Computed values

Calculations on vanadium on Sn's site in free-standing monolayer 1T-SnS2 with dielectric-dependent range-separated hybrid r2SCAN (remark: the defect holds the carrier little better than the perfect sheet does; such values missed their lab check) yield a (2+/+) defect level above the top of the valence band of 0.42 eV, a (2+/+) defect level below the bottom of the conduction band of 3.17 eV and a (+2/+1) charge transition level relative to the vacuum level of -7.61 eV.
With r2SCAN meta-GGA, we obtain for a Ga atom (bonded to 4 O; 3.50 Å from the defect) at an O vacancy (charge +2; the missing O was bonded to 1 Ga and 2 Zn; nearest metals Zn at 2.2 Å, Ga at 2.7 Å, Zn at 2.8 Å, Zn at 3.0 Å and Ga at 3.5 Å) in melt-quenched amorphous InGaZnO$_{4}$ (quench rate 3 K/ps) (remark: not checked against measurements; a learned potential made the glass; includes a lasting rearrangement of the glass; without the cell's charged background, about 0.2 eV higher per unit of positive charge; with the core hole its sign may differ) a Ga 1s XPS binding energy shift (initial-state approximation) referenced to the mean of all Ga sites in the defect-free film of 0.09 eV and an initial-state ΔBE(Ga 1s) vs. the same atom without the defect of 0.12 eV.